DFT results

Compound, Space group, System, Functional, Remark, Result, experimental value
A15 PdV3, -, -, DFT (r2SCAN), -, unit-cell parameter a 4.786 Å; density 7.853 g/cm³; mean nearest-neighbour distance 2.464 Å, a = 4.816 Å (Cr3Si type)
CoTi, Pm-3m, "ε_[111] = -1.2%, uniaxial", WC, doubtful, net spin moment 0.35 Bohr magnetons per atom, -
Cs4Li3AgTi2Te8, C2, "+2% biaxial strain in the (001) plane, other dimensions held", DFT (PBEsol), -, harmonic mean of the directional hole effective masses 0.751 m₀; E(ε) − E(0) 2.970 meV per atom; mean in-plane stress σ∥ (positive = tensile) 0.700 GPa, -
NbCoMnSi2, I-4m2, in the unit cell of MnCoZrSi2, hybrid DFT (HSE06), -, "near-Fermi-level density of states (DOS, window half-width ≈ 0.2 eV) 0.244 states/eV per atom; near-EF spin polarization -47.13 %; maximum spin magnetic moment on a single atom 3.414 μ_B", -
C6N4, P2_1/c, ε_biax = -0.8% in the (010) plane, r2SCAN+D3(BJ), -, theoretical band gap 2.20 eV, -
CoIr3, I4/mmm, "ε_[001] = +2%, uniaxial", WC, -, net spin moment 0.27 Bohr magnetons per atom, -
TiNi2Ga, P4/mmm, -1.6% biaxial strain in the (001) plane, DFT (PBEsol), -, "near-Fermi-level density of states (DOS, window half-width ≈ 0.2 eV) 0.809 states/eV per atom; average band velocity magnitude at EF 2.994 10⁵ m/s; E(ε) − E(0) 4.598 meV per atom; mean in-plane stress σ∥ (positive = tensile) -3.190 GPa", -
SnCoCu2S4, Fmm2, "ε_[010] = -3%, uniaxial", DFT-LDA, -, net spin moment 0.00 Bohr magnetons per atom, -